Q: What does r²SCAN+rVV10 give for Pd3S4Cl2 in C2/m?
A: The density is 4.73 g/cm³, the formation energy ΔEcp relative to the most competing phases is 30 meV atom⁻¹ and the E_coh is 3.60 eV per atom.

Q: What does r²SCAN give for Li₅Ir₂Ga₂ in P3̄m1, no. 164?
A: The density is 7.48 g/cm³, the E_coh is 3.47 eV per atom and the Fermi-level density of states is 0.30 per eV per atom.

Q: What does r²SCAN give for MgTi2O2 in R-3m?
A: The density is 4.59 g/cm³, the E_coh is 5.68 eV per atom and the Fermi-level density of states is 0.296 per eV per atom.

Q: What does r²SCAN+rVV10 give for Rb2CuInBr6 in Fm-3m?
A: The density is 4.61 g/cm³, the formation energy ΔEcp relative to the most competing phases is 30 meV atom⁻¹ and the E_coh is 3.01 eV per atom.

Task: estimate the r²SCAN result for MnCrF₆ in P1̄, no. 2.
Answer: density 3.88 g/cm³ and E_coh 4.44 eV per atom

Q: What does r²SCAN+U give for VReF6 in R-3?
A: The density is 5.33 g/cm³.

Q: What does optB86b-vdW give for ZrH₂I₂ in C2/m, no. 12?
A: The density is 4.58 g/cm³ and the formation energy ΔEcp relative to the most competing phases is 54 meV atom⁻¹.

Task: estimate the r²SCAN result for BaAlBO₄ in P2₁/c, no. 14.
Answer: density 4.47 g/cm³ and E_coh 6.38 eV per atom

Task: estimate the r²SCAN+U result for quadruple perovskite BiMn₇O₁₂ in Cm, no. 8.
Answer: density 6.21 g/cm³, formation energy ΔEcp relative to the most competing phases 32 meV atom⁻¹ and Fermi-level density of states 0.13 per eV per atom

Task: estimate the r²SCAN result for Na2CdH4 in Ama2.
Answer: density 2.70 g/cm³ and E_coh 1.92 eV per atom

Q: What does rev-vdW-DF2 give for SbSeI in Pnma, no. 62?
A: The density is 5.69 g/cm³ and the formation energy ΔEcp relative to the most competing phases is -36 meV atom⁻¹.
Experiment gives SbSeI (Pnma) a density of 5.88 g/cm³ (298 K, X-ray).

Task: estimate the r²SCAN+rVV10 result for Cs₂KScBr₆ in Fm3̄m, no. 225.
Answer: density 3.75 g/cm³, formation energy ΔEcp relative to the most competing phases 14 meV atom⁻¹ and E_coh 3.60 eV per atom

Q: What does r²SCAN give for TlRuO₃ in P3̄1m, no. 162?
A: The density is 5.28 g/cm³, the formation energy ΔEcp relative to the most competing phases is 12 meV atom⁻¹ and the E_coh is 4.42 eV per atom.

Q: What does r²SCAN+D4 give for ZrCl in R3̄m, no. 166?
A: The density is 4.57 g/cm³, the formation energy ΔEcp relative to the most competing phases is -60 meV atom⁻¹ and the Fermi-level density of states is 0.22 per eV per atom.

Q: What does r²SCAN+U give for LaCeTeF₄ in P6₃mc, no. 186?
A: The density is 6.39 g/cm³ and the formation energy ΔEcp relative to the most competing phases is -9 meV atom⁻¹.

Task: estimate the r²SCAN result for scheelite-type NaLaW₂O₈ in I4̄, no. 82.
Answer: density 6.57 g/cm³, formation energy ΔEcp relative to the most competing phases -33 meV atom⁻¹ and E_coh 6.39 eV per atom

Task: estimate the r²SCAN+U result for rocksalt CsI.
Answer: density 3.65 g/cm³
Measurements on CsI (cubic, Pm-3m) find a density of 4.51 g/cm³ (298 K).

Q: What does r²SCAN give for NaCaZn₂Ge₂ in P3̄m1, no. 164?
A: The density is 4.57 g/cm³, the formation energy ΔEcp relative to the most competing phases is 45 meV atom⁻¹ and the Fermi-level density of states is 0.48 per eV per atom.

Task: estimate the r²SCAN result for ScMgAu in P6̄2m, no. 189.
Answer: density 7.34 g/cm³, formation energy ΔEcp relative to the most competing phases -23 meV atom⁻¹, E_coh 3.70 eV per atom and Fermi-level density of states 0.79 per eV per atom

Task: estimate the r²SCAN result for Ba₂Pd₃In in R3̄m, no. 166.
Answer: density 8.28 g/cm³, formation energy ΔEcp relative to the most competing phases 74 meV atom⁻¹, E_coh 3.72 eV per atom and Fermi-level density of states 0.64 per eV per atom

Q: What does r²SCAN give for ordered Rb₀.₅Na₀.₅FeO₂ in P2₁, no. 4?
A: The density is 3.83 g/cm³, the formation energy ΔEcp relative to the most competing phases is 50 meV atom⁻¹ and the E_coh is 4.56 eV per atom.

Q: What does PBEsol give for CoSe in P63/mmc?
A: The density is 8.23 g/cm³ and the Fermi-level density of states is 0.90 per eV per atom.
Measurements on it find a density of 7.65 g/cm³ (hexagonal, 298 K).

Task: estimate the r²SCAN+U result for Mn2V2O9 in Immm.
Answer: density 3.89 g/cm³ and formation energy ΔEcp relative to the most competing phases 191 meV atom⁻¹

Task: estimate the r²SCAN result for LaBiCu₂S₄ in Pc, no. 7.
Answer: density 6.13 g/cm³ and E_coh 4.22 eV per atom